- Mo1 S2 Te2 W1 (P-6m2, No. 187), at a pressure of 2 GPa: PBE+D3(BJ) lowest optical phonon at the zone centre (negative if imaginary) 36.50 cm⁻¹
- H6 Sn1 Zn1 (Imma, No. 74): PET-OMat-S (machine-learned potential) lowest optical phonon at the zone centre (negative if imaginary) -78.10 cm⁻¹
- Ag2 K1 Nb1 S4 (I-42m, No. 121): PET-OMAD-S (machine-learned potential) (remark: doubtful: it relaxed to a cell whose proportions differ from the given one's by over 8%) lowest optical phonon at the zone centre (negative if imaginary) 26.18 cm⁻¹
- C1 Ge1 Sn2 (P-4m2, No. 115), at a pressure of 6 GPa: DFT-r2SCAN lowest optical phonon at the zone centre (negative if imaginary) 70.88 cm⁻¹